Calculated properties

A substitutional Au impurity at the In site (AuIn) in zinc blende indium antimonide (with the pure elements as reservoirs) was studied in r²SCAN+rVV10 with HSE06 band edges (remark: an unsure finite-size correction; not checked against measurements), where its energy of defect formation with the Fermi level at the gap centre equals 1.72 eV and its ground-state defect charge for EF − EV = Eg/2 equals -1 e.
Within r²SCAN with HSE06 band edges, vanadium (V, which isn't a vacancy) on Zn's site in zinc-blende ZnS (F-43m) (with the pure elements as reservoirs) (remark: not checked against measurements) is found to have an energy of defect formation with the Fermi level at the gap centre of 0.37 eV and a ground-state defect charge for EF − EV = Eg/2 of 1 e.
Li in an interstitial position (Li_i) in InAl3P4 (P-43m) (an ordered alloy, with the pure elements as reservoirs) was studied in HSE06 (remark: a lower state may be missing; not checked against measurements), where its energy of defect formation with the Fermi level at the gap centre equals -0.52 eV, its ground-state defect charge for EF − EV = Eg/2 equals 1 e and its formation energy in the +1 charge state with the Fermi level at the valence band maximum equals -1.72 eV.
F in an interstitial position (F_i) in ferroelectric lithium tantalate (R3c) (with the pure elements as reservoirs) was studied in HSE06 (remark: a lower state may be missing; not checked against measurements), where its energy of defect formation with the Fermi level at the gap centre equals -0.23 eV.
Within r²SCAN with HSE06 band edges, Co in an interstitial position (Co_i) in C-type yttrium oxide (with the pure elements as reservoirs) (remark: a lower state may be missing; not checked against measurements) is found to have an energy of defect formation with the Fermi level at the gap centre of 2.18 eV and a ground-state defect charge for EF − EV = Eg/2 of 1 e.
Within rev-vdW-DF2 with HSE06 band edges, a substitutional Zn impurity at the Dy site (ZnDy) in bixbyite dysprosium oxide (on the 8a site with 6 O neighbours at a mean 2.28 Å, with the pure elements as reservoirs) (remark: a lower state may be missing; the guest's 4f shell is frozen; not checked against measurements) is found to have an energy of defect formation with the Fermi level at the gap centre of 6.52 eV and a ground-state defect charge for EF − EV = Eg/2 of -1 e.
Within HSE06, interstitial Pt in As2Se3 (C2/m) (with the pure elements as reservoirs) (remark: a lower state may be missing; a hybrid suits this metal reservoir poorly; not checked against measurements) is found to have an energy of defect formation with the Fermi level at the gap centre of 0.09 eV, a ground-state defect charge for EF − EV = Eg/2 of 0.00 e, a formation energy in the +2 charge state with the Fermi level at the valence band maximum of -0.83 eV, a formation energy in the 0 charge state with the Fermi level at the valence band maximum of 0.09 eV and a formation energy in the -2 charge state with the Fermi level at the valence band maximum of 1.42 eV.
Within HSE06, Ag in an interstitial position (Ag_i) in α-germanium selenide (with the pure elements as reservoirs) (remark: a lower state may be missing; not checked against measurements) is found to have an energy of defect formation with the Fermi level at the gap centre of 1.12 eV, a ground-state defect charge for EF − EV = Eg/2 of 1 e, a formation energy in the +1 charge state with the Fermi level at the valence band maximum of 0.43 eV and a formation energy in the -1 charge state with the Fermi level at the valence band maximum of 2.49 eV.
Within rev-vdW-DF2 with HSE06 band edges, H on As's site in Al8SbAs7 (F-43m) (an ordered alloy, on the 24g site with 4 Al neighbours at a mean 2.47 Å, with the pure elements as reservoirs) (remark: not checked against measurements) is found to have an energy of defect formation with the Fermi level at the gap centre of 2.78 eV and a ground-state defect charge for EF − EV = Eg/2 of 0.00 e.
A substitutional Mg impurity at the Si site (MgSi) in hafnium silicate (HfSiO4) (I41/amd) (with the pure elements as reservoirs) was studied in rev-vdW-DF2 with HSE06 band edges (remark: not converged with the cell's size; not checked against measurements), where its energy of defect formation with the Fermi level at the gap centre equals 3.23 eV and its ground-state defect charge for EF − EV = Eg/2 equals -2 e.
Within HSE06, a substitutional Cd impurity at the Y site (CdY) in yttrium aluminum garnet (YAG) (with the pure elements as reservoirs) (remark: a hybrid suits this metal reservoir poorly; not checked against measurements) is found to have an energy of defect formation with the Fermi level at the gap centre of 7.08 eV, a ground-state defect charge for EF − EV = Eg/2 of -1 e, a formation energy in the 0 charge state with the Fermi level at the valence band maximum of 9.33 eV and a formation energy in the -1 charge state with the Fermi level at the valence band maximum of 10.22 eV.
Within HSE06, interstitial C in GaAl3P4 (P-43m) (an ordered alloy, with the pure elements as reservoirs) (remark: a lower state may be missing; not checked against measurements) is found to have an energy of defect formation with the Fermi level at the gap centre of 4.55 eV, a ground-state defect charge for EF − EV = Eg/2 of 0.00 e, a formation energy in the +2 charge state with the Fermi level at the valence band maximum of 3.55 eV, a formation energy in the +1 charge state with the Fermi level at the valence band maximum of 3.75 eV, a formation energy in the 0 charge state with the Fermi level at the valence band maximum of 4.55 eV and a formation energy in the -1 charge state with the Fermi level at the valence band maximum of 6.26 eV.
Re on Ti's site in tetragonal PbTiO3 (P4mm) (with the pure elements as reservoirs) was studied in rev-vdW-DF2 with HSE06 band edges (remark: not checked against measurements), where its energy of defect formation with the Fermi level at the gap centre equals 5.66 eV and its ground-state defect charge for EF − EV = Eg/2 equals 2 e.
Within r²SCAN+rVV10 with HSE06 band edges, a substitutional Au impurity at the Sb site (AuSb) in rhombohedral antimony telluride (with the pure elements as reservoirs) (remark: an unsure finite-size correction; not checked against measurements) is found to have an energy of defect formation with the Fermi level at the gap centre of 0.14 eV and a ground-state defect charge for EF − EV = Eg/2 of -2 e.
Br on Te's site in 2H-MoTe2 (P63/mmc) (with the pure elements as reservoirs) was studied in rev-vdW-DF2 with HSE06 band edges (remark: not checked against measurements), where its energy of defect formation with the Fermi level at the gap centre equals 0.32 eV and its ground-state defect charge for EF − EV = Eg/2 equals 1 e.
Within r²SCAN with HSE06 band edges, P in an interstitial position (P_i) in orthorhombic yttrium fluoride (with the pure elements as reservoirs) (remark: a lower state may be missing; not checked against measurements) is found to have an energy of defect formation with the Fermi level at the gap centre of 6.27 eV and a ground-state defect charge for EF − EV = Eg/2 of 1 e.
A substitutional Ca impurity at the In site (CaIn) in InAlP2 (P-4m2) (with the pure elements as reservoirs) was studied in HSE06 (remark: not checked against measurements), where its energy of defect formation with the Fermi level at the gap centre equals -0.23 eV, its ground-state defect charge for EF − EV = Eg/2 equals -1 e, its formation energy in the 0 charge state with the Fermi level at the valence band maximum equals 0.68 eV and its formation energy in the -1 charge state with the Fermi level at the valence band maximum equals 0.91 eV.
Within rev-vdW-DF2 with HSE06 band edges, a substitutional Ca impurity at the Al site (CaAl) in B3 aluminum phosphide (with the pure elements as reservoirs) (remark: not checked against measurements) is found to have an energy of defect formation with the Fermi level at the gap centre of 1.22 eV and a ground-state defect charge for EF − EV = Eg/2 of -1 e.
Within HSE06, a substitutional Li impurity at the In site (LiIn) in hexagonal indium nitride (with the pure elements as reservoirs) (remark: an unsure finite-size correction; not checked against measurements) is found to have an energy of defect formation with the Fermi level at the gap centre of 1.77 eV, a ground-state defect charge for EF − EV = Eg/2 of 2 e and a formation energy in the +2 charge state with the Fermi level at the valence band maximum of 1.09 eV.
B on Zn's site in MgZnO2 (Pmc21) (an ordered alloy, with the pure elements as reservoirs) was studied in rev-vdW-DF2 with HSE06 band edges (remark: not checked against measurements), where its energy of defect formation with the Fermi level at the gap centre equals -2.02 eV and its ground-state defect charge for EF − EV = Eg/2 equals 1 e.
A substitutional Rh impurity at the In site (RhIn) in InAl3As4 (P-43m) (an ordered alloy, with the pure elements as reservoirs) was studied in rev-vdW-DF2 with HSE06 band edges (remark: not checked against measurements), where its energy of defect formation with the Fermi level at the gap centre equals 1.86 eV and its ground-state defect charge for EF − EV = Eg/2 equals 0.00 e.
Li on Bi's site in rhombohedral Bi2Te3 (R-3m) (with the pure elements as reservoirs) was studied in rev-vdW-DF2 with HSE06 band edges (remark: not checked against measurements), where its energy of defect formation with the Fermi level at the gap centre equals -0.57 eV and its ground-state defect charge for EF − EV = Eg/2 equals -2 e.
A substitutional Ca impurity at the Cd site (CaCd) in zinc blende cadmium telluride (F-43m) (with the pure elements as reservoirs) was studied in rev-vdW-DF2 with HSE06 band edges (remark: not checked against measurements), where its energy of defect formation with the Fermi level at the gap centre equals -1.70 eV and its ground-state defect charge for EF − EV = Eg/2 equals 0.00 e.
Gd on Al's site in luzonite Ga3AlAs4 (P-43m) (an ordered alloy, with the pure elements as reservoirs) was studied in rev-vdW-DF2 with HSE06 band edges (remark: the guest's 4f shell is frozen; not checked against measurements), where its energy of defect formation with the Fermi level at the gap centre equals 0.51 eV and its ground-state defect charge for EF − EV = Eg/2 equals 0.00 e.
Within HSE06, Sr on Ti's site in tetragonal BaTiO3 (P4mm) (with the pure elements as reservoirs) (remark: the perfect host is probably unstable at 0 K; a hybrid suits this metal reservoir poorly; not checked against measurements) is found to have an energy of defect formation with the Fermi level at the gap centre of 4.95 eV, a ground-state defect charge for EF − EV = Eg/2 of -2 e, a formation energy in the 0 charge state with the Fermi level at the valence band maximum of 6.83 eV and a formation energy in the -2 charge state with the Fermi level at the valence band maximum of 8.29 eV.
Within r²SCAN with HSE06 band edges, Mo on Si's site in Si2CN4 (Aea2) (with the pure elements as reservoirs) (remark: not checked against measurements) is found to have an energy of defect formation with the Fermi level at the gap centre of 4.10 eV and a ground-state defect charge for EF − EV = Eg/2 of 0.00 e.
Within r²SCAN+rVV10 with HSE06 band edges, Hf on Mg's site in MgZnSe2 (P-4m2) (an ordered alloy, with the pure elements as reservoirs) (remark: not checked against measurements) is found to have an energy of defect formation with the Fermi level at the gap centre of 1.07 eV and a ground-state defect charge for EF − EV = Eg/2 of 2 e.
Within HSE06, Pt in an interstitial position (Pt_i) in α-gallium oxide (R-3c) (with the pure elements as reservoirs) (remark: a lower state may be missing; the guest may have taken a host atom's site; a hybrid suits this metal reservoir poorly; not checked against measurements) is found to have an energy of defect formation with the Fermi level at the gap centre of 4.92 eV, a ground-state defect charge for EF − EV = Eg/2 of 4 e and a formation energy in the +4 charge state with the Fermi level at the valence band maximum of -4.36 eV.
Within r²SCAN with HSE06 band edges, Ba on Si's site in ZrSiO4 (I41/amd) (with the pure elements as reservoirs) (remark: not converged with the cell's size; not checked against measurements) is found to have an energy of defect formation with the Fermi level at the gap centre of 8.80 eV and a ground-state defect charge for EF − EV = Eg/2 of -2 e.
A substitutional Ir impurity at the Ga site (IrGa) in Ga3AlP4 (P-43m) (an ordered alloy, with the pure elements as reservoirs) was studied in rev-vdW-DF2 with HSE06 band edges (remark: a lower state may be missing; not checked against measurements), where its energy of defect formation with the Fermi level at the gap centre equals 1.97 eV and its ground-state defect charge for EF − EV = Eg/2 equals 0.00 e.
A substitutional Rh impurity at the Zn site (RhZn) in cubic zinc selenide (with the pure elements as reservoirs) was studied in rev-vdW-DF2 with HSE06 band edges (remark: not checked against measurements), where its energy of defect formation with the Fermi level at the gap centre equals 2.73 eV and its ground-state defect charge for EF − EV = Eg/2 equals 0.00 e.
Within HSE06, a substitutional Ta impurity at the Bi site (TaBi) in BiSbTe3 (P2/m) (an ordered alloy, with the pure elements as reservoirs) (remark: an unsure finite-size correction; a hybrid suits this metal reservoir poorly; not checked against measurements) is found to have an energy of defect formation with the Fermi level at the gap centre of 0.24 eV, a formation energy in the +2 charge state with the Fermi level at the valence band maximum of -0.39 eV and a formation energy in the +1 charge state with the Fermi level at the valence band maximum of 0.04 eV.